DFT results

Q: What does DFT-HSE06 give for $\mathrm{Lu_{Sc}}$ in Ba$_3$Sc$_2$ZrO$_9$ [P-3m1, no. 164] (site fraction 1/4)?
A: The near-Fermi-level density of states (DOS, window half-width ≈ 0.4 eV) is 0.643 states/eV per atom.

Q: What does DFT-r2SCAN give for neutral $\mathrm{Ti_{Zn}}$ in TiPd$_3$Zn$_2$ [P4/mmm, no. 123] (24-atom simulation cell)?
A: The near-Fermi-level density of states (DOS, window half-width ≈ 0.4 eV) is 0.511 states/eV per atom, the near-E$_F$ spin polarization is 17.77 %, the net spin magnetization integrated over the cell is 3.551 μB and the highest spin magnetic moment among all atomic sites is 0.784 μB.

Task: estimate the DFT-r2SCAN result for Mn substituting for Cr (site 2 of 4) in Ta3WCr8 [P3m1] (1 in 24).
Answer: near-Fermi-level density of states (DOS, window half-width ≈ 0.4 eV) 1.030 states/eV per atom

Task: estimate the r2SCAN-L result for neutral $\mathrm{v_{Mg}}$ in Mg$_6$GaO$_8$ [Fm-3m, no. 225] (30-atom simulation cell).
Answer: near-Fermi-level density of states (DOS, window half-width ≈ 0.4 eV) 0.764 states/eV per atom

Task: estimate the DFT-HSE06 result for Zr2S3 [C2/m].
Answer: near-Fermi-level density of states (DOS, window half-width ≈ 0.4 eV) 0.364 states/eV per atom

Q: What does DFT-PBEsol give for monoclinic BaIrO$_3$ [C2/m, no. 12]?
A: The near-Fermi-level density of states (DOS, window half-width ≈ 0.4 eV) is 0.487 states/eV per atom, the near-E$_F$ spin polarization is -9.75 % and the highest spin magnetic moment among all atomic sites is 0.445 μB.

Q: What does DFT-PBEsol give for Mn$_6$Co$_5$Pt [Immm, no. 71]?
A: The near-Fermi-level density of states (DOS, window half-width ≈ 0.4 eV) is 0.787 states/eV per atom, the near-E$_F$ spin polarization is 71.94 %, the Voigt–Reuss–Hill shear modulus is 106.2 GPa, the Hill-averaged Young's modulus is 273.8 GPa, the highest spin magnetic moment among all atomic sites is 2.972 μB and the Poisson's ratio from the Hill-averaged bulk and shear moduli is 0.289.

Task: estimate the vdW-DF3-opt1 result for Nb$_2$IrPdSi$_2$ [Pmc2$_1$, no. 26].
Answer: near-Fermi-level density of states (DOS, window half-width ≈ 0.4 eV) 0.503 states/eV per atom